Computed values

ZnInGaO4 (R3m), Ce on Zn's site, ordered model, charge +2 / PBEsol (remark: its small supercell probably lowers the symmetry) / Ce self-force constant along the softest principal axis 17.7 eV/Å² / on-site force constant of Ce along the intermediate principal axis 17.9 eV/Å² / largest eigenvalue of the on-site force-constant matrix of Ce 23.6 eV/Å²